trigonal Ti<sub>4</sub>CP<sub>2</sub>N(11-20) surface (P-3m1, #164), film 4.7 angstroms in thickness | PET-OMAD-S (machine-learned potential) | E<sub>surf</sub> 2.49 J/m²